Computed values

Within PET-OMat-S (machine-learned potential), tetragonal CoPd4Ni2Cu in P4mm is found to have a lowest optical phonon frequency at Γ (imaginary shown as negative) of 63.99 cm⁻¹.